DFT results

Within r2SCAN, Zn on Ga's site next to interstitial H in wurtzite GaN (P63mc) (charge 0, C3v symmetry) is found to have a H-N bond distance at the defect site of 1.013 Å and a total magnetic moment (spin contribution) of 0 Bohr magnetons.
The germanium-hydrogen pair (Ge_Si–H_i) in beta-Si3N4 (defect charge +1, C1 point symmetry) was studied in r2SCAN, where its H-N bond distance at the defect site equals 1.073 Å, its H···A distance (A = nearest acceptor faced by the defect H, here N) equals 1.628 Å and its total magnetic moment (spin contribution) equals 0 Bohr magnetons.
Zn on Al's site next to interstitial H in wurtzite AlN (P63mc) (charge 0, C3v symmetry) was studied in r2SCAN, where its H-N bond distance at the defect site equals 1.015 Å and its total magnetic moment (spin contribution) equals 0 Bohr magnetons.